formation of 2 O* from O2* on Ru(0001) carrying 1.9 EtCp groups/nm², A = 1.59 nm² / RPBE//rev-vdW-DF2 (remark: no saddle, as the path falls straight to the products) / height of the proposed path's energy maximum above the individually adsorbed products: 3.01 eV
surface reaction CHC_ads → C2_ads + H_ads on Mo(110) with 14.3 × 10¹⁴ cm⁻² of preadsorbed O, A = 1.12 nm² / RPBE//rev-vdW-DF2 (remark: the surface itself rearranges; the layer rearranges into a higher form than its reference, and a lower one may exist; an adsorbed atom has sunk below the surface; the search may have missed a lower arrangement of the layer; no saddle, and the path may rise further) / height of the proposed path's energy maximum above the individually adsorbed products: 1.92 eV